First-principles data

Li$_{8}$GeO$_{6}$ [P6$_{3}$cm]; r²SCAN; mean Bader basin volume (Li): 3.0 Å³; mean Bader basin volume (Ge): 8.0 Å³; mean Bader basin volume (O): 17.8 Å³
Ge$_{2}$OF$_{4}$ [Cc]; r2SCAN+rVV10; mean Bader basin volume (Ge): 13.6 Å³; mean Bader basin volume (O): 17.6 Å³; mean Bader basin volume (F): 16.6 Å³
Ru$_{4}$Zn$_{3}$ [I4/mmm]; r²SCAN; mean Bader basin volume (Ru): 14.7 Å³; mean Bader basin volume (Zn): 12.1 Å³
ordered Ta$_{0.2}$Nb$_{0.8}$Rh [P4/mmm]; r²SCAN; mean Bader basin volume (Ta): 13.6 Å³; mean Bader basin volume (Nb): 13.6 Å³; mean Bader basin volume (Rh): 17.6 Å³
TbPS$_{4}$ [I4$_{1}$/acd]; r²SCAN; mean Bader basin volume (Tb): 16.5 Å³; mean Bader basin volume (P): 9.9 Å³; mean Bader basin volume (S): 27.9 Å³
Li$_{2}$CuRuF$_{8}$ [Cmmm]; r2SCAN+U; mean Bader basin volume (Li): 3.0 Å³; mean Bader basin volume (Cu): 9.3 Å³; mean Bader basin volume (Ru): 10.4 Å³; mean Bader basin volume (F): 13.3 Å³
Ag$_{3}$Mn$_{3}$VS$_{8}$ [R$\bar{3}$m]; r²SCAN; mean Bader basin volume (Ag): 17.8 Å³; mean Bader basin volume (Mn): 10.0 Å³; mean Bader basin volume (V): 9.3 Å³; mean Bader basin volume (S): 22.5 Å³
RhZnIn$_{2}$ [P6$_{3}$/mmc]; r²SCAN; mean Bader basin volume (Rh): 19.9 Å³; mean Bader basin volume (Zn): 14.8 Å³; mean Bader basin volume (In): 19.2 Å³
Y$_{7}$Ru$_{2}$Bi$_{2}$ [Imm2]; r²SCAN; mean Bader basin volume (Y): 19.4 Å³; mean Bader basin volume (Ru): 40.1 Å³; mean Bader basin volume (Bi): 43.6 Å³
C$_{14}$H$_{19}$ClO [P2$_{1}$/m]; r2SCAN+rVV10; mean Bader basin volume (C): 9.3 Å³; mean Bader basin volume (H): 6.4 Å³; mean Bader basin volume (O): 17.5 Å³; mean Bader basin volume (Cl): 30.2 Å³
MgAu$_{6}$Ga [P4/mmm]; r²SCAN; mean Bader basin volume (Mg): 5.6 Å³; mean Bader basin volume (Au): 19.9 Å³; mean Bader basin volume (Ga): 13.4 Å³
Cs$_{3}$KTe$_{2}$O$_{8}$ [P$\bar{3}$m1]; r²SCAN; mean Bader basin volume (Cs): 36.2 Å³; mean Bader basin volume (K): 19.3 Å³; mean Bader basin volume (Te): 13.1 Å³; mean Bader basin volume (O): 19.9 Å³
La$_{2}$Rh$_{3}$Al$_{9}$ [C2/c]; r²SCAN; mean Bader basin volume (La): 21.3 Å³; mean Bader basin volume (Rh): 32.3 Å³; mean Bader basin volume (Al): 11.8 Å³
Ni5SnTe2 [I4/mmm]; r2SCAN+rVV10; mean Bader basin volume (Ni): 12.2 Å³; mean Bader basin volume (Sn): 14.9 Å³; mean Bader basin volume (Te): 29.4 Å³
Ba$_{8}$In$_{2}$Ge [C2/m]; r²SCAN; mean Bader basin volume (Ba): 38.8 Å³; mean Bader basin volume (In): 65.3 Å³; mean Bader basin volume (Ge): 57.5 Å³
Hf$_{2}$Ni$_{3}$ [I4/mmm]; r²SCAN; mean Bader basin volume (Hf): 13.4 Å³; mean Bader basin volume (Ni): 15.5 Å³
SrLaMnRuO$_{6}$ [Pc]; r2SCAN+U; mean Bader basin volume (Sr): 15.6 Å³; mean Bader basin volume (La): 17.7 Å³; mean Bader basin volume (Mn): 8.8 Å³; mean Bader basin volume (Ru): 9.8 Å³; mean Bader basin volume (O): 12.4 Å³
PdAuSi [F$\bar{4}$3m]; r²SCAN; mean Bader basin volume (Pd): 17.6 Å³; mean Bader basin volume (Au): 21.0 Å³; mean Bader basin volume (Si): 10.9 Å³
SnNb$_{2}$O$_{6}$ [R3m]; r²SCAN; mean Bader basin volume (Sn): 23.5 Å³; mean Bader basin volume (Nb): 9.2 Å³; mean Bader basin volume (O): 13.9 Å³
La$_{2}$ScGe$_{2}$ [Immm]; r²SCAN; mean Bader basin volume (La): 26.2 Å³; mean Bader basin volume (Sc): 18.1 Å³; mean Bader basin volume (Ge): 31.1 Å³
Co$_{2}$Rh$_{4}$GaAl [P4/mmm]; r²SCAN; mean Bader basin volume (Co): 10.2 Å³; mean Bader basin volume (Rh): 17.1 Å³; mean Bader basin volume (Ga): 10.8 Å³; mean Bader basin volume (Al): 5.2 Å³
CeFe3(BO3)4 [R32, No. 155]; r2SCAN+U; mean Bader basin volume (Ce): 17.3 Å³; mean Bader basin volume (Fe): 7.6 Å³; mean Bader basin volume (B): 1.5 Å³; mean Bader basin volume (O): 13.3 Å³
FeS$_{2}$O$_{6}$ [P$\bar{1}$]; r2SCAN+U; mean Bader basin volume (Fe): 9.6 Å³; mean Bader basin volume (S): 8.4 Å³; mean Bader basin volume (O): 15.4 Å³
Rb$_{6}$ZrF$_{12}$ [R$\bar{3}$]; r²SCAN; mean Bader basin volume (Rb): 26.3 Å³; mean Bader basin volume (Zr): 9.9 Å³; mean Bader basin volume (F): 18.1 Å³